DFT results

Calculations on the band of the skeletal bend at Si bonded to two C, N and O (mixed with the Si-N stretch of N bonded to two C and Si; skeletal bend at N bonded to two C and Si; one mode per cell) at the reacting site after the step O-H* + SiMe3(NC4H8) → O-SiMe2(NC4H8)* + CH4 on α-cristobalite SiO2(101) with 4.9 single silanols per nm² (1.6 nm² cell) with r²SCAN+rVV10 (remark: not checked against measurements; the product may have lower forms; less sure, as it couples to atoms that were held) yield a surface-normal component of the infrared intensity per cell of 13 km/mol.